Calculated properties

- PdNbSi in I4mm: RPA@r2SCAN formation energy -0.40 eV per atom